{"formula": "perovskite BaTiO3 with 1 Nb for Ti and 1 N for O in 8 formula units", "case": "lowest arrangement found, stress-free, space group Cm, pseudocubic axes a ≤ b ≤ c", "xc": "PBEsol on r2SCAN+rVV10 geometries", "remark": "not checked against measurements", "mean N Born charge Z* parallel to a [e]": -2.14, "mean N BEC along b [e]": -2.14, "average Born effective charge of N along the c axis [e]": -5.63}